## monoclinic TiHfTaSe$_{6}$ [Cm]
DFT-LDA results
electronic DOS in a window of about ±0.2 eV centered on the Fermi energy: 0.435 states/eV per atom

## Fe2Co3Pt5 [P4/mmm], (110) surface, 7.6 Å film
r2SCAN meta-GGA results
magnetic moment: 1.5 μ_B/atom

## trigonal Pb$_{2}$SnSTe$_{2}$ [P3m1], point defect $\mathrm{Bi_{Pb}}$ (next to 6 Te), 1 out of 8
DFT (PBEsol) results
computed electronic gap between occupied and empty levels: 0.000 eV

## orthorhombic Co$_{5}$B$_{2}$Si [Fmmm], neutral point defect $\mathrm{B_{Si}}$, 32-atom supercell
r2SCAN meta-GGA results
electronic DOS in a window of about ±0.4 eV centered on the Fermi energy: 0.554 states/eV per atom
spin polarisation near the Fermi level: -32.23 %
total spin magnetic moment of the cell: 22.13 μ_B
highest spin moment of any atom: 1.260 μ_B